| formula | space group | system | theory | remark | A_iso(⁸⁹Y) [MHz] | Y-89 axial HFCC b (A∥ = a_iso + 2b) [MHz] |
|---|---|---|---|---|---|---|
| cubic Y2O3 | Ia-3 | Zr on Y's site next to Zr on Y's site, charge -1, spin 1/2, on the Y site with 6 O at a mean 2.28 Å and the Y site with 6 O at a mean 2.28 Å, about C1 symmetry, nucleus: Y with 6 O at 2.25 to 2.36 Å, 3.76 Å from the atom with the most spin | PBEsol on HSE06 geometries | hardly checked against measurements for such a metal; the isotropic part lacks core polarization | -5.29 | -1.47 |